We ran DD-RSH-CAM on a neutral H interstitial in SrCoO6At (P312) (27-atom cell) (remark: doubtful: differences from other cells or methods may come from unequal k-meshes, smearings or other settings) and found that its maximum atom-resolved spin moment is 0.372 μB.
When the SrCoGe$_2$O$_6$(001) surface (C2/c, no. 15) (film 7.9 angstroms in thickness) is calculated with DFT-HSE06 (remark: doubtful: the result may have an error that comes from the set-up or the analysis), the maximum atom-resolved spin moment is 2.692 μB.